First-principles data

[LAK with a full core hole on r2SCAN geometries] amorphous In-Ga-Zn-O (In:Ga:Zn = 1:2:1), mean spectrum of 8 random O atoms, quenched sample no. 1, free of defects, convolved with a 1 eV broadening function, energies calibrated on the observed peak of ZnO (remark: such values missed their lab check; a learned potential made the glass): O K-edge absorption threshold (taken at a cross-section of 0.25 Mb) = 532.05 eV, spectral centroid Ec of the oxygen K-edge absorption in the range 528 to 548 eV = 538.42 eV, energy of the absorption maximum in the single-peaked O K-edge spectrum = 535.4 eV